Simulation summary

Eu3Pt7B2 in R-3m by PBE+U => formation energy per atom -0.80 eV atom⁻¹
Si4C3Ge in R3m, No. 160 by r²SCAN (remark: doubtful: it includes the strain energy of another functional's geometry) => formation energy per atom 0.03 eV atom⁻¹
ordered YGa0.5Al0.5N2 in Pmm2, No. 25 by r²SCAN (remark: doubtful: it includes the strain energy of another functional's geometry) => formation energy per atom -1.22 eV atom⁻¹
InBP2 in P-4m2 by GGA-PBEsol => formation energy per atom 0.05 eV atom⁻¹